Compound	Space group	System	Method	Remark	Result
aqueous cleavage of the Si-H bond of Si-H at a corner of a ten-atom cage cut from silicon and capped with H, as on a (111) face (a cluster model of silicon) by F⁻ with NH4⁺	-	explicit solvation by 3 extra waters, 1 molar etchant in preassociated form, associative channel	ωB97M-V/SMD//B3LYP-D4	this method missed its lab check; no saddle was found, so a constrained structure stands in for it	electronic energy of the Si–F bond-forming first transition state with respect to the separated reactants -7.8 kJ/mol
gaseous P(NCO)3	-	name: tris(isocyanato)phosphine	binary-encounter-Bethe (BEB) theory on G0W0 levels//ωB97X-D3(BJ)	not checked against measurements	total electron-impact ionization cross section at 100 eV 16.2 Å²; total electron-impact ionization cross section at 200 eV 13.7 Å²; total electron-impact ionization cross section at 500 eV 8.42 Å²; total electron-impact ionization cross section at 1000 eV 5.21 Å²
fluorinated monoclinic ZrO₂(1̄11) surface at a F coverage of 18.0 nm⁻²	-	reaction Zr(CF3COO)* + F* + CF3COOH(g) → Zr(CF3COO)2* + HF(g) at a top Zr atom (originally bonded to 6 F; already out on the surface, 6.4 Å from its lattice site), rebuilt surface, 1.33 nm² simulation cell	HSE06-D3(BJ)//r2SCAN+rVV10	not checked against measurements; a state may be metastable; the surface has many rebuilt forms, and lower ones may exist; the surface is metastable, as it has a lower form	ΔE_uptake of the ligand -0.36 eV
C	Fd3̄m, no. 227	Cᵢ-Cᵢ complex, C1-symmetric defect with net charge -1	RPBE at r2SCAN's lattice	-	smallest bond length r(C–C) in the defect center 1.289 angstrom; C–C interatomic distance ranked 2nd shortest at the defect 1.359 angstrom